Simulation summary

MgZrCo2 (space group Fm-3m, #225), +3% (110) biaxial strain by r2SCAN => mass density 6.505 g/cm3, mean NN distance 2.641 Å, shortest center-to-vertex distance in the Co coordination polyhedron 2.640 Å, longest Co–neighbour distance in the first coordination sphere 2.732 Å, ε⊥ (normal to the (110) plane) -2.117 %
CrRuP (space group Pnma, #62), under an applied pressure of 2.5 GPa by r2SCAN => strong-absorption onset (α = 10 μm⁻¹) 0.990 eV, optical reflectance for 589 nm light 54.72 %, n at 589 nm 4.831, optical constant k at λ = 589 nm 2.946, n at 193 nm 1.940, optical constant k at λ = 193 nm 2.000
AuCu2GaS4 (space group I-42m, #121), -2% (001) biaxial strain by PBEsol => volume per atom 18.8 Å³ per atom
CaTiGe2O7 (space group C2), +0.5% biaxial strain in the (001) plane by rigid-ion Morse (force field) => total energy per atom referenced to zero strain 0.393 meV/atom, average in-plane stress (σxx + σyy)/2 (tensile > 0) 0.992 GPa
MnPt6Zn (space group P4/mmm, #123) by SCAN => total magnetic moment per atom 0.55 μB/atom
Lu4AsTe3 (space group Cmmm) by PET-OMAD-S (machine-learned potential) (remark: without LO-TO splitting) => highest Γ-point phonon frequency 203 cm⁻¹
MoCoNi2 (space group P4/mmm) by LDA => electronic density of states near the Fermi level (within about 0.2 eV) 1.474 states/eV per atom, Fermi-surface average of vF 2.096 10⁵ m/s
Mg7S5Se2 (space group R-3m, #166), (0001) plane strained biaxially by -2.4%, remaining dimensions unchanged by HSE06 => mean NN distance 2.580 Å, shortest center-to-vertex distance in the Se coordination polyhedron 2.643 Å, longest Se–neighbour distance in the first coordination sphere 2.643 Å
Na3NiO2 (space group P42/mnm), spins alternating (001) planes by mBEEF (remark: doubtful: it includes the strain energy of another functional's geometry) => total energy minus that of the run with ferromagnetic starting moments 2.43 meV per Ni atom
LiHg2AlSe4 (space group I-4, #82) by PET-OMat-S+D3(BJ) (machine-learned potential) => lowest Γ-point phonon frequency excluding acoustic modes (imaginary reported as negative) 25.94 cm⁻¹
Ga3Al2AsNP3 (space group C2221, #20), +1% (001) biaxial strain by PET-MAD-S 1.6 (machine-learned potential) => volume per atom 18.6 Å³ per atom
VW3O8 (space group Pmmm, #47) by PBEsol => ΔEf -2.10 eV atom⁻¹